DFT results

In3AlAs4 (space group P-43m), Y on Al's site, an ordered alloy, with the pure elements as reservoirs; r2SCAN+rVV10 with HSE06 band edges (remark: not checked against measurements); defect formation energy with E_F halfway between the VBM and CBM -0.79 eV; defect charge state q (E_F at midgap) 0.00 e
α-quartz GeO2 (space group P3121), As_i, with the pure elements as reservoirs; HSE06 (remark: a lower state may be missing; not checked against measurements); defect formation energy with E_F halfway between the VBM and CBM 2.45 eV; defect charge state q (E_F at midgap) 1 e; formation energy (charge +3, Fermi level at VBM) -5.99 eV; formation energy (charge +1, Fermi level at VBM) -0.47 eV; formation energy (charge -1, Fermi level at VBM) 8.17 eV
alpha-GeTe (space group R3m), Ir on Ge's site, with the pure elements as reservoirs; r2SCAN+rVV10 with HSE06 band edges (remark: not checked against measurements); defect formation energy with E_F halfway between the VBM and CBM 0.93 eV; defect charge state q (E_F at midgap) -3 e
Al7BN8 (space group Cm), In_Al, an ordered alloy, on the 4b site with 4 N neighbours at a mean 1.90 Å, with the pure elements as reservoirs; HSE06 (remark: not checked against measurements); defect formation energy with E_F halfway between the VBM and CBM 3.66 eV; defect charge state q (E_F at midgap) 0.00 e; formation energy (charge +3, Fermi level at VBM) 2.80 eV; formation energy (charge +2, Fermi level at VBM) 2.95 eV; formation energy (charge 0, Fermi level at VBM) 3.66 eV; formation energy (charge -1, Fermi level at VBM) 8.35 eV
rhombohedral YOF (space group R-3m), interstitial H, with the pure elements as reservoirs; r2SCAN with HSE06 band edges (remark: a lower state may be missing; not checked against measurements); defect formation energy with E_F halfway between the VBM and CBM 0.76 eV; defect charge state q (E_F at midgap) 1 e
ordered Hf0.5Zr0.5O2 (space group P-1), Cu_i, an ordered alloy, with the pure elements as reservoirs; HSE06 (remark: a lower state may be missing; not checked against measurements); defect formation energy with E_F halfway between the VBM and CBM 2.22 eV; defect charge state q (E_F at midgap) 1 e; formation energy (charge +3, Fermi level at VBM) -3.66 eV; formation energy (charge +2, Fermi level at VBM) -2.94 eV; formation energy (charge +1, Fermi level at VBM) -0.51 eV; formation energy (charge -1, Fermi level at VBM) 8.97 eV
Si2ON2 (space group Cmc21), As_O, with the pure elements as reservoirs; r2SCAN with HSE06 band edges (remark: not converged with the cell's size; not checked against measurements); defect formation energy with E_F halfway between the VBM and CBM 7.28 eV; defect charge state q (E_F at midgap) -1 e
zinc-blende BN, Si_B, with the pure elements as reservoirs; HSE06 (remark: not checked against measurements); defect formation energy with E_F halfway between the VBM and CBM 2.89 eV; defect charge state q (E_F at midgap) 1 e; formation energy (charge +1, Fermi level at VBM) -0.01 eV